Simulation summary

Q: What does DFT-PBEsol give for TlPbI3 (Cmcm) (+1.2% biaxial strain in the (001) plane)?
A: The hole mass (harmonic mean over directions) is 0.673 m_e, the energy relative to the unstrained cell is 1.106 meV/atom and the mean in-plane stress, positive in tension is 0.366 GPa.

Q: What does HSE06+D3 give for C6H18AlCl3N2 (Pnma, No. 62) (uniaxial strain ε = +1% along [100]) (remark: doubtful)?
A: The hole mass (harmonic mean over directions) is 2.936 m_e.